Simulation summary

* cubic PdAu7 (space group Fm-3m): r2SCAN lowest optical phonon at the zone centre (negative if imaginary) 56.52 cm⁻¹
* cubic Mg4LaY (space group F-43m), -4.5% equibiaxial strain in (110), other strain components zero: HSE06 lowest optical phonon at the zone centre (negative if imaginary) 66.78 cm⁻¹